Simulation summary

[r²SCAN+rVV10//rev-vdW-DF2] CH₂CHNH₂(ads) on NiSi₂(111) with Si termination (remark: the same calculation in rev-vdW-DF2 missed its lab check on binding energies): harmonic free energy of adsorption at 10 Pa (200 °C) = 0.20 eV, harmonic free energy of adsorption at 10 Pa (300 °C) = 0.49 eV, harmonic free energy of adsorption at 10 Pa (400 °C) = 0.79 eV